Computed values

At the r²SCAN + Boltzmann transport level, the Lu-Cu compound LuCu2 (space group No. 74) (remark: this method missed its lab check) shows an electrical resistivity due to phonon scattering at 673 K, current along a of 30.5 uOhm cm, a phonon-limited electrical resistivity along b at 673 K of 48.8 uOhm cm, an electron-phonon resistivity at 673 K along [001] of 62.4 uOhm cm and an orientationally averaged phonon-limited resistivity at 673 K of 43.3 uOhm cm.